DFT results

Cd<sub>4</sub>Zn<sub>3</sub>S<sub>5</sub>Te<sub>2</sub> (space group R3m), at 3 GPa by DFT-HSE06 → calculated bandgap energy 0.5 eV
K<sub>2</sub>MgGeS<sub>4</sub> (space group I-42m) by MACE-MPA-0 (machine-learned potential) → bulk modulus K 27 GPa
In<sub>2</sub>Al<sub>2</sub>GaP<sub>4</sub>As (space group Imm2) by DFT-r2SCAN → formation energy per atom -0.5 eV atom⁻¹
MgPb2S3 (space group Immm) by AM05 → average electron effective mass 0.25 m₀
Na<sub>3</sub>O<sub>4</sub>F (space group I4/mmm) by HSEsol (remark: without LO-TO splitting) → top zone-centre optical mode 1286 cm-1
CaB2ZrO6 (space group R-3c) by r2SCAN+rVV10 → formation energy per atom -3.2 eV atom⁻¹
Heusler ScPd<sub>2</sub>Sn (space group Fm-3m), +3% uniaxial strain along [001], other dimensions held by DFT-PBEsol → DOS near E<sub>F</sub> (about ±0.2 eV) 0.494 states/eV per atom, average Fermi velocity 4.857 10⁵ m/s, orientationally averaged unscreened plasma frequency 4.354 eV, free-carrier plasma energy in the ab plane 4.271 eV, intraband plasma frequency ω<sub>p</sub> (E ∥ c) 4.514 eV, direction-averaged resistivity scaling figure of merit (ρ<sub>0λ</sub>) 14.06 10⁻¹⁶ Ω m²
gold lead bismuth antimonide Au<sub>4</sub>Pb<sub>4</sub>Bi<sub>3</sub>Sb (space group P-43m) by SCAN (remark: doubtful: it includes the strain energy of another functional's geometry) → mixing energy relative to AuPbSb and AuPbBi in the F-43m structure -2.412 meV per atom
Sc-Ta compound ScTa<sub>2</sub> (space group Fd-3m) by PET-MAD-S 1.6 (machine-learned potential) → mean atomic volume 21 A^3/atom
9R Cu by DFT-r2SCAN → phonon-limited basal-plane resistivity at 300 K 1.990 μΩ·cm, ρ<sub>ph</sub>(300 K) along c 1.870 μΩ·cm, e-ph coupling constant 0.136, electron mean free path at 300 K 37.15 nm [measured: Cu (Fm-3m): electron–phonon coupling constant = 0.13 (average over Fermi surface); Cu (fcc, Fm-3m): resistivity = 1.7 μΩ cm (298 K), resistivity = 1.7 μΩ cm (293 K)]
MgCrCl6 (space group R-3) by HSEsol → mean atomic volume 21 A^3/atom
magnesium zinc sulfide MgZnS<sub>2</sub> (space group P-4m2), +1% biaxial strain in the (001) plane by OFR2 → mean atomic volume 21 A^3/atom